Formula; Symmetry; Case; Method; Remark; Residual Si vacancy count; Residual misplaced atom count (interstitial, shifted or anti-site); Number of replacement atoms (excluding antisites); Distance between the initial and final positions of the primary knock-on atom (PKA) [angstrom]
Si; #227; Si knock-on, bonded to 4 Si, 144-atom cell at 0 K, kicked along [-0.46 -1 -0.53], 60° from pointing at a bonded neighbour, on a line that passes 0.8 Å from the Si atom 4.4 Å ahead, one trajectory after a recoil of 13.1 eV; r²SCAN molecular dynamics; from the last frame, without relaxing; 1; 1; 1; 4.9